## clean Ge(100)-p(2×2) surface with asymmetric dimers, Cl atom (bonded to Ta, and to Ge of the surface) of intact adsorbed TaCl5, θ = 0.78 nm⁻²
r²SCAN+rVV10 results
bond length Cl-Ta: 2.67 Å
bond length Cl-Ge (to the surface): 2.37 Å
height above the adsorbate-free surface's top heavy atom: 1.7 Å